We ran transition-state theory on r²SCAN+rVV10 on the reaction [C4H7O2]* + MoCl5 → Cl* + [C4H7O2]MoCl4 at a full inhibitor layer of butanoic acid (bound by nPrCOOH + OH* → C4H7O2* + H2O; 3.4 per nm²) on a-SiO$_2$ with a surface OH coverage of 4.1 per nm² (10 Pa gas pressure, 1.45 nm² cell) (remark: not checked against measurements; one patch of a glass that a learned potential made; the separated products may be too high; the slab has a lower form; with estimated vibrations) and found that its −k$_B$ d ln k$_{des}$/d(1/T) of the gaseous product at 400 °C is 0.97 eV, its log10 of the pre-exponential factor for product desorption in s⁻¹ at 400 °C is 19.3 and its log10 k$_{des}$ (k$_{des}$ in s⁻¹) for the gaseous product at 400 °C is 12.1.